Computed values

[HSE06 on r²SCAN geometries] amorphous 3:1:1 indium-gallium-zinc oxide, O atom (bonded to 1 In, 1 Ga and 2 Zn at 1.93 to 2.20 Å), no defects, quench #2 (remark: such values missed their lab check; a learned potential made the glass): C_Q(¹⁷O) = -1.20 MHz
[LAK on r²SCAN geometries] a-InGaZnO₄ at a low density of 5.53 g/cm³, O atom (of a hydroxyl; neighbours Ga at 2.03 Å (which has 5 O), In at 2.08 Å (4 O); H at 0.981 Å; 0.98 Å from the defect) at interstitial H (charge +1; as a hydroxyl; nearest metals Ga at 2.4 Å, In at 2.7 Å, Ga at 2.8 Å, Zn at 2.9 Å and In at 3.5 Å) (remark: such values missed their lab check; a learned potential made the glass): C_Q(¹⁷O) = 6.81 MHz, η (EFG) = 0.70